r²SCAN+rVV10 predicts that monoclinic In₂Se₂S (C2/m, monoclinic) has a single-axis rms displacement u_rms (In, 298 K) of 0.125 angstrom, a single-axis rms displacement u_rms (Se, 298 K) of 0.120 angstrom and a single-axis rms displacement u_rms (S, 298 K) of 0.124 angstrom.

DFT (r2SCAN) predicts that rhombohedral Zn₂Ga₂O₅ (zinc gallium oxide) (R3m, rhombohedral) has a single-axis rms displacement u_rms (Zn, 298 K) of 0.080 angstrom, a single-axis rms displacement u_rms (Ga, 298 K) of 0.071 angstrom and a single-axis rms displacement u_rms (O, 298 K) of 0.078 angstrom.